According to HSE06 on r²SCAN+rVV10 geometries, an Al_Hf + V_O complex at the (100)-plane 180° domain wall in Pca2₁ orthorhombic HfO$_{2}$ (with the tetragonal pattern reversed and the polar layers in register, charge +1, defect at (0, 0, 0) and (0.25, -0.25, 0.25) of the non-polar parent's cell, 3-fold O site, one defect per 51 Å² of wall) (remark: not checked against measurements; the defect changes its form as the wall passes; uncorrected for its images' field, which can attract the wall) has an abs(E$_{domain}$ 1 − E$_{domain}$ 2) of the defect of 0.017 eV.
At the r²SCAN on r²SCAN+rVV10 geometries level, an La_Hf + V_O complex at the (010)-plane 180° domain wall in Pca2₁ orthorhombic Hf$_{0.5}$Zr$_{0.5}$O$_{2}$ (polar layers in register with no change of tetragonal pattern, alternating cation planes normal to c, complex with q = +1 at (0, 0, 0) and (-0.25, -0.25, -0.25) referred to the non-polar parent cell, O site in 3-fold coordination, domain boundary area of 53 Å² per complex) (remark: not checked against measurements; the defect's form is only metastable; uncorrected for its images' field, which can attract the wall; the defect changes its form as the wall passes) shows an abs(E$_{domain}$ 1 − E$_{domain}$ 2) of the defect of 0.291 eV.
According to LDA on r²SCAN+rVV10 geometries, V_O at the 180° (100) domain wall in orthorhombic Pca2_1 Hf$_{0.5}$Zr$_{0.5}$O$_{2}$ (with the tetragonal pattern reversed and the polar layers in register, cations ordered in planes that alternate along c, charge 0, defect at (0.25, 0.75, 0.25) of the non-polar parent's cell, 3-fold O site, one defect per 51 Å² of wall) (remark: not checked against measurements; the two domains differ here, though by symmetry they shouldn't) has an abs(E$_{domain}$ 1 − E$_{domain}$ 2) of the defect of 0.072 eV.
According to HSE06 on r²SCAN+rVV10 geometries, V_O at the 180° (010) domain wall in orthorhombic Pca2_1 HfO$_{2}$ (tetragonal order retained and polar layers in registry across the DW, defect charge +2, site (0.25, 0.75, 0.25) of the nonpolar reference cell, O site coordination 3, 1 defect/53 Å² of DW) (remark: not checked against measurements; uncorrected for its images' field, which can attract the wall) has an abs(E$_{domain}$ 1 − E$_{domain}$ 2) of the defect of 0.019 eV.
According to HSE06 on r²SCAN+rVV10 geometries, an La_Hf + V_O complex at the (010)-plane 180° domain wall in Pca2₁ orthorhombic HfO$_{2}$ (with tetragonal displacements inverted across the wall and no slip of the polar layers, giving local Pbca order, defect associate of charge +1 occupying (0, 0, 0) and (-0.25, -0.25, -0.25) in reduced coordinates of the nonpolar parent, 3-fold coordinated oxygen site, 53 Å² of wall per associate) (remark: not checked against measurements; the defect changes its form as the wall passes; uncorrected for its images' field, which can attract the wall) has an abs(E$_{domain}$ 1 − E$_{domain}$ 2) of the defect of 1.267 eV.
At the PBEsol on r²SCAN+rVV10 geometries level, an Y_Zr + V_O complex at the (010)-plane 180° domain wall in Pca2₁ orthorhombic ZrO$_{2}$ (for a complex in the +1 charge state at (0, 0, 0) and (0.25, -0.25, -0.25) of the nonpolar parent cell, one per 54 Å² of wall, 3-fold oxygen site, tetragonal distortion unreversed, polar layers in registry) (remark: not checked against measurements; uncorrected for its images' field, which can attract the wall; the defect changes its form as the wall passes) shows an abs(E$_{domain}$ 1 − E$_{domain}$ 2) of the defect of 0.033 eV.
At the HSE06 on r²SCAN+rVV10 geometries level, the Y_Hf defect at the head-to-tail 90° (011) domain wall in Pca21 Hf$_{0.5}$Zr$_{0.5}$O$_{2}$ (a twin that exchanges b and c, by the operation (a,c,b), cations ordered in planes that alternate along a, charge -1, defect at (0, 0, 0) of the non-polar parent's cell, one defect per 75 Å² of wall) (remark: not checked against measurements; the periodic cell distorts the wall's potential step; uncorrected for its images' field, which can attract the wall) shows an abs(E$_{domain}$ 1 − E$_{domain}$ 2) of the defect of 0.000 eV.